{"formula": "two-atom system of uncharged Mg and As in free space", "case": "lowest-energy state found, with respect to the isolated atoms", "xc": "scalar-relativistic PBE0", "remark": "not checked against measurements", "pair interaction energy at an interatomic distance of 0.2 Å [eV]": 7588.3, "pair interaction energy at an interatomic distance of 0.25 Å [eV]": 4780.4, "pair interaction energy at an interatomic distance of 0.3 Å [eV]": 3130.2, "pair interaction energy at an interatomic distance of 0.35 Å [eV]": 2121.3, "pair interaction energy at an interatomic distance of 0.4 Å [eV]": 1483.7, "pair interaction energy at an interatomic distance of 0.45 Å [eV]": 1071.9}
{"formula": "zinc-blende aluminum arsenide", "sg": "F-43m", "case": "point defect Ta_Al", "xc": "HSE06", "zero-phonon line (ZPL) for electron capture at q = +1 [eV]": 1.07, "dFC (electron capture, initial charge state +1) [eV]": 0.15, "average vibrational quantum for electron capture by a centre of charge +1 [meV]": 38, "S (Huang–Rhys, lower bound) for e⁻ capture at q = +1": 3.9, "classical barrier for electron capture by multiphonon emission at a center of charge +1 [eV]": 1.45, "luminescence band maximum for radiative capture of an electron by the defect with charge +1 [eV]": 0.93}
{"formula": "hydroxylated α-Al2O3(0001), with 15.3 bridging OH per nm²", "case": "band of the O-H stretch of OH bonded to Hf (one mode per cell) at the reacting site after the step O-HfCl3* + H2O → O-HfCl2(OH)* + HCl (earlier: HfCl4 binds at O-H and loses Cl as HCl), 1.4 nm² cell", "xc": "PBEsol", "remark": "not checked against measurements; the product may have lower forms; rough, from few k-points", "in-plane IR intensity per cell (x + y) [km/mol]": 51}
{"formula": "gas-phase dissociative electron attachment e⁻ + nPrSH → CH2CH2SH⁻ (as loosely held pieces) + CH3", "case": "parent molecule: 1-propanethiol", "xc": "B2GP-PLYP-D3(BJ)//ωB97X-D3(BJ)", "remark": "not checked against measurements", "0 K thermochemical limit for the reaction [eV]": 1.65}